Crystal  Symmetry  System  Theory  Theoretical bandgap energy [eV]
Cs₂SCl₄Br₂  I4/mmm, tetragonal  (100) surface, 11.1 Å slab  HSE06  2.93